Simulation summary

Task: estimate the LAK result for La3Sb5Zr (P63/mcm) (cell and coordinates from the r²SCAN meta-GGA) (remark: without dispersion, so weakly bound layers or chains may lie too far apart).
Answer: Sharvin conductance per unit area through the (0001) plane 0.304 ×10¹⁵ S/m², Sharvin conductance per unit area through the (10-10) plane 0.144 ×10¹⁵ S/m², Sharvin conductance per unit area through the (11-20) plane 0.145 ×10¹⁵ S/m² and Sharvin conductance per unit area through the (10-11) plane 0.270 ×10¹⁵ S/m²

Task: estimate the transition-state theory on optB88-vdW//r2SCAN+rVV10 (no better than guessing on published processes) result for the initial uptake of tetrakis(tert-butoxo)hafnium after the inhibitor bis(dimethylamino)dimethylsilane (100 Pa; a layer with a one-molecule gap in each cell wherever it stays) on pair of bare Cu(111) and, as its reference, amorphous HfO2 with 6.7 OH/nm² (precursor pressure of 10 Pa) (remark: r2SCAN+rVV10 missed its lab check on sticking probabilities; first steps on ideal surfaces, not a film's selectivity; one patch of a glass that a learned potential made; the limits are for a further step that takes 1 s or no time; this approach missed its lab check on selectivity; uptake on HfO2 is rough).
Answer: lower limit of log10 of the uptake-rate ratio Cu(111)/HfO2 at 250 °C -4.0, lower limit of log10 of the uptake-rate ratio Cu(111)/HfO2 at 350 °C -5.6, upper limit of the log10 uptake-rate ratio Cu(111)/HfO2 at 250 °C -1.0 and upper limit of the log10 uptake-rate ratio Cu(111)/HfO2 at 350 °C -1.2

Task: estimate the optB88-vdW//rev-vdW-DF2 result for the elementary step CCHCHC* + O* → CCHCC* + OH* on Co(0001) (remark: not checked against measurements).
Answer: reaction energy with each species adsorbed separately 0.74 eV

Task: estimate the ωB97M-V//PBE0-D3(BJ) result for the gas-phase reaction CH3N(CH3)CHCHN(CH3)CH3 → CH3N(CH3)CCH + HN(CH3)2 (remark: not checked against measurements).
Answer: ΔHr(T = 298 K) 156.1 kJ/mol

Q: What does PBEsol give for NTi (Fm-3m) (shear plane (110), shear direction [1-10], remaining stresses zero) (remark: the same calculation in r2SCAN missed its lab check; in r2SCAN an instability sets in before the peak)?
A: The theoretical strength in shear τth (first local maximum of the Cauchy stress) is 32.1 GPa.

Task: estimate the ωB97M-V//ωB97X-D3(BJ) result for the dissociation of rearranged BiI3⁺ into BiI2 and I⁺ in the gas phase (remark: not checked against measurements).
Answer: energy of dissociation at 0 K 3.26 eV

Task: estimate the ωB97M-V//r2SCAN+rVV10 result for a full inhibitor layer of CF3COOH (bound by CF3COOH + OH* → C2O2F3* + H2O) on a-HfO2 (6.7 OH/nm²) (lateral cell area 1.19 nm², 4.2 molecules per square nanometre) (remark: r2SCAN+rVV10 missed its lab check on layers' densities and losses; one patch of a glass that a learned potential made).
Answer: mean reaction energy, ΔE_rxn, per molecule -0.69 eV and adsorption reaction energy of the weakest-bound molecule in the layer (negative = exothermic) -0.19 eV

Task: estimate the PBEsol on r2SCAN+rVV10 geometries result for a polar o-phase (Pca21) ZrO2 (011) film with 8 layers of metal ions and vacuum on both sides (polar axis [001], NH occupying surface O sites at a coverage of 3 per 38 Å² on each face) (remark: not checked against measurements; includes the effect of the field from its faces' net charge; it may have no barrier to the lower form; only metastable).
Answer: excess energy normalised to surface area, averaged over both sides, taking the crystal and free NH3 and H2O at 0 K as zero 2.732 J m-2 and total energy referenced to the monoclinic (P21/c) bulk crystal and isolated NH3 and H2O at T = 0 K 858.7 meV per cation